Within DFT-PBEsol, ordered Mg₀.₈Zn₀.₂S₀.₈Te₀.₂ [Cm, monoclinic] is found to have a lattice constant a of 7.046 Å, a cell parameter along the b axis of 4.075 Å, a lattice parameter c of 16.66 Å, a crystal density of 2.935 g/cc, a mean distance to the closest neighbouring atom of 2.439 Å and an average bond length from Te to its 4 closest atoms of 2.626 Å.

Ir6 Mo1 Rh1 [P6̄m2, hexagonal] was studied in DFT-r2SCAN, where its lattice constant a equals 5.487 Å and its lattice parameter c equals 4.377 Å.

Within DFT-r2SCAN, substitutional Ge on the W site in Al12 W1 [Im3̄, cubic] (1 out of 4) is found to have a lattice constant a of 7.551 Å, an average bond length at the dopant site (12 nearest neighbors) of 2.828 Å and a volume change per atom of 0.485 %.

Within r²SCAN+D3(BJ), substitutional Ta on the W site (next to 3 S and 3 Se) in ordered WS₁.₅Se₀.₅ [P3m1, trigonal] (x_Ta = 25%) is found to have a lattice constant a of 3.237 Å, a lattice parameter c of 12.52 Å, an average bond length at the dopant site (6 nearest neighbors) of 2.501 Å and a volume change per atom of 1.978 %.

Ca1 Ge2 Pd1 Pt1 [P4/nmm, tetragonal] was studied in DFT-r2SCAN, where its lattice constant a equals 4.350 Å, its lattice parameter c equals 9.944 Å, its crystal density equals 8.594 g/cc, its mean distance to the closest neighbouring atom equals 2.642 Å and its shortest interatomic contact equals 2.455 Å.

Within DFT-r2SCAN, Be1 Cu2 Sn1 Te4 [I4̄, tetragonal] is found to have a lattice constant a of 6.027 Å and a lattice parameter c of 11.93 Å.

Within DFT-r2SCAN, substitutional Au on the Pt site in Al1 Bi1 Pt2 Zr2 [Fdd2, orthorhombic] (1 out of 8) is found to have a lattice constant a of 9.024 Å, a cell parameter along the b axis of 9.031 Å, a lattice parameter c of 12.73 Å, an average bond length at the dopant site (8 nearest neighbors) of 2.802 Å and a volume change per atom of 0.773 %.

Within DFT-r2SCAN, Ag5InSn [P4/mmm] is found to have a lattice constant a of 4.169 Å and a lattice parameter c of 8.122 Å.

Within DFT-r2SCAN, Mo substituting for Co in B20 CoSi [P213] (1 in 16) is found to have a lattice constant a of 4.427 Å, an average bond length at the dopant site (13 nearest neighbors) of 2.597 Å and a volume change per atom of 3.014 %.

Within DFT-r2SCAN, Cd substituting for In (site 1 of 3) in In3Ga5As8 [Pm] (1 in 6) is found to have a lattice constant a of 7.188 Å, a cell parameter along the b axis of 4.079 Å, a lattice parameter c of 13.71 Å, an average bond length at the dopant site (4 nearest neighbors) of 2.595 Å and a volume change per atom of -0.244 %.

Within DFT-r2SCAN, Au4Cu3 [I4/mmm] is found to have a lattice constant a of 2.948 Å, a lattice parameter c of 24.11 Å, a crystal density of 15.51 g/cc, a mean distance to the closest neighbouring atom of 2.603 Å and a shortest interatomic contact of 2.467 Å.

Substitutional Sn on the Ge site in antiperovskite Sr₃GeO [Pnma, orthorhombic] (1 out of 8) was studied in DFT-r2SCAN, where its lattice constant a equals 7.165 Å, its cell parameter along the b axis equals 10.13 Å, its lattice parameter c equals 7.159 Å, its average bond length at the dopant site (8 nearest neighbors) equals 3.471 Å and its volume change per atom equals 0.747 %.